LC-ωPBE-D3(BJ)/SMD//B3LYP-D4 predicts that the aqueous cleavage of the Si-N bond of Si(NH2)2F-NHSiH3 (a cluster model of silicon nitride) by water (3 further explicit waters, in pure water, associative path) (remark: this method missed its lab check; the vibrations don't confirm a saddle) has a Gibbs energy of the fifth transition state relative to the separated reactants (Si-N breaks, 25 °C) of 22.1 kJ/mol.
LAK on r2SCAN geometries predicts that a Zn atom (bonded to 4 O; 3.43 Å from the defect) at an O vacancy holding one H (charge +1; as H on metal; the missing O was bonded to 2 In and 2 Zn; nearest metals In at 2.1 Å, Zn at 2.2 Å, Zn at 2.6 Å, In at 2.6 Å and Zn at 3.3 Å) in amorphous In-Zn oxide (In:Zn = 2:1) (remark: such values missed their lab check; a learned potential made the glass) has a quadrupole coupling C_Q of ⁶⁷Zn of -25.4 MHz.
RPBE-D3//r2SCAN+rVV10 gives SiH2I2 adsorbed on bare α-quartz SiO2(0001) with siloxane-bridge termination (coverage 0.70 per nm², intact) (remark: not checked against measurements) an adsorption energy (negative if bound) of -0.36 eV.
CCSD(T)//ωB97X-D3(BJ) predicts that the gas-phase dissociative ionization e⁻ + SbH2Me → SbH2 + CH3⁺ + 2 e⁻ (remark: not checked against measurements) has a thermochemical threshold energy at 0 K of 12.16 eV.
HSE predicts that an O vacancy in amorphous In-Zn oxide (In:Zn = 1:1) (162-atom sample no. 4) (remark: a learned potential made the glass; not checked against measurements; the RPA puts such levels lower in energy) has a transition level below conduction band (+2/0, between each charge's most stable site) of -0.33 eV.
rev-vdW-DF2 predicts that SiH2SiH2 on Ni-terminated δ-Ni2Si(100), axes b < a < c has a net Bader charge on the adsorbate of 0.21 e, a work function change on adsorption (one adsorbate per 1.05 nm²) of -0.04 eV and a highest harmonic wavenumber of the adsorbate of 2097 cm-1.
LAK gives cubic Ni2VAl in #225 (remark: not checked against measurements; the lattice has imaginary phonons at 295 K in one or more functionals) a product ρλ of resistivity and mean free path (constant mean free path) of 11.1 ×10⁻¹⁶ Ω m².
GGA-PBEsol predicts that the (100) face of cubic Cu in #225 (unreconstructed) (remark: not checked against measurements) has a surface energy of 1.79 J/m2. Experiment gives the (100) surface of Cu (Fm-3m) a surface energy of 1.7 J/m² (single crystal, (100) face, 300 K).
r2SCAN with a full core hole gives an O atom (neighbours Zn at 1.93 Å (which has 4 O), In at 2.04 Å (5 O), In at 2.20 Å (6 O)) in amorphous indium gallium zinc oxide with an atomic ratio of In:Ga:Zn = 1:2:1 (defect-free, quenched sample 1, 1 eV broadening, energy scale calibrated to ZnO's measured peak) (remark: not checked against measurements; a learned potential made the glass) a peak cross-section of the O K-edge absorption (1st of 3 peaks) of 1.03 Mb, a peak cross-section of the O K-edge absorption (2nd of 3 peaks) of 0.56 Mb and a peak cross-section of the O K-edge absorption (3rd of 3 peaks) of 0.54 Mb.
ωB97M-V//ωB97X-D3(BJ) gives the gas-phase dissociation Al(OEt)3⁻ → Al(OEt)2⁻ + OEt (remark: not checked against measurements; a structure keeps a stray imaginary mode) a dissociation energy at 0 K of 3.32 eV.
r2SCAN ΔSCF on r2SCAN+rVV10 geometries gives a Cl atom (in ClSi; bonded to Si) of reacted SiCl4 (split into ClSi (on W) and 3 × Cl (on W)) on bare W(110) (coverage 0.88 per nm²) (remark: its lab check passed, but had no case like this; other products may be lower) a core-level Cl 2p3/2 binding energy (from the Fermi level, calibrated to one measured line) of 199.16 eV.
HISS predicts that an O vacancy with added H near the interface of orthorhombic Hf0.5Zr0.5O2(100) on amorphous SiO2 (0.7 Å into the orthorhombic Hf0.5Zr0.5O2 from interface 1) (remark: one site in one model; shallow levels aren't counted; the passivant doesn't stay bonded at the defect; includes a wider rearrangement of the stack; its depth differs with its charge) has a stable charge with the Fermi level at the VBM of orthorhombic Hf0.5Zr0.5O2 of 3 e and a stable charge with the Fermi level at the CBM of orthorhombic Hf0.5Zr0.5O2 of 0.00 e.